According to HSE06-D3(BJ)//r2SCAN+rVV10, the etch step (*O)2Si(OH)2 + HF(g) → (*O)2SiF(OH) + H2O(g) (HF replacing OH) on amorphous SiO2 (4.1 OH/nm²) (at a site where one Si atom starts bonded to O at 1.60, O at 1.63, O at 1.64, O at 1.64 Å, 1.45 nm² cell) (remark: r2SCAN+rVV10 missed its lab check on barriers; one patch of a glass that a learned potential made; one site of one small amorphous model; the surface is metastable, as it has a lower form) has an Ea from the adsorbed state of 1.11 eV.